Computed values

compound; symmetry; system; theory; remark; result
Ga4Pd3PtCa2; C222, orthorhombic; Cd dopant on a Ga site (site 2 of 3), site fraction 1/12; PBEsol; -; electronic density of states near the Fermi level (within about 0.4 eV) 0.445 states/eV per atom
Pd6Ag5Bi; Cmmm; (010) surface, 6.2 Å film; r2SCAN; -; E_vac − E_F 4.7 eV
Ni5PtCo; R3m, rhombohedral; -; PBEsol; -; "length of lattice vector a 2.544 Å; c-axis length 42.45 Å; D_calc 11.47 g/cc; ⟨d_NN⟩ 2.454 Å; shortest nearest-neighbor distance 2.432 Å"
(100)-oriented Zn2Ni6Pt surface; C2/m, monoclinic; film thickness 15.1 Å; BEEF-vdW; -; E_vac − E_F 4.6 eV
Co8Rh5Ir; C2, monoclinic; -; r2SCAN; doubtful; E_mix (ref. Ir3Co4 and Rh3Co4, both Imm2) 3.770 meV/atom
(010)-oriented Pt3PdGe2 surface; Pmc2_1, orthorhombic; film thickness 15.2 Å; PBEsol; -; electronic density of states near the Fermi level (within about 0.2 eV) 0.289 states/eV per atom
GaAu6Mg5; C2/m, monoclinic; -; HSE12s; doubtful; electronic density of states near the Fermi level (within about 0.4 eV) 0.278 states/eV per atom
(110)-oriented MoNb2Zr surface; P4/mmm, tetragonal; film thickness 9.1 Å; PBEsol; -; E_vac − E_F 4.3 eV
IrRu4; R-3m, rhombohedral; Pt dopant on an Ir site, site fraction 1/7; PBEsol; -; substitutional energy 0.1 eV
(100)-oriented SnZnCo surface; Ama2, orthorhombic; film thickness 10.3 Å; r2SCAN; -; E_surf 1.2 J/m^2
CuCsS; Cmcm, orthorhombic; neutral Cs vacancy, 36 atoms per supercell; PBEsol; doubtful: the moment doesn't fit the electron count, so bands are partly filled on this k-mesh; "total magnetization of the cell 0.769 Bohr magnetons; largest atomic spin magnetic moment 0.061 Bohr magnetons"
Sc4SbS3; P63/mmc; Mn substituting for Sb, 1 in 6; HSE06; -; "electronic density of states near the Fermi level (within about 0.4 eV) 0.382 states/eV per atom; spin polarization ratio near the Fermi energy 0.12 %; total magnetization of the cell 4.454 Bohr magnetons; largest atomic spin magnetic moment 4.738 Bohr magnetons"
Cs6P2Se5S; Cm, monoclinic; -; HSE06; -; E_mix (ref. Cs3PS3 and Cs3PSe3, both R3m) 0.402 meV/atom
Fe6Pd3PtNi4; P1; -; HSE06; doubtful: it includes the strain energy of another functional's geometry; heat of formation -0.2 eV per atom
Ti2ZnSb3; P-4m2; -; r2SCAN; -; electronic density of states near the Fermi level (within about 0.4 eV) 0.620 states/eV per atom
CuYSe2; P2_1/c, monoclinic; -; HSE06; -; "computed largest spacing between adjacent energy levels near the Fermi level 1.811 eV; computed ε(lowest unoccupied) − ε(highest occupied) 1.811 eV"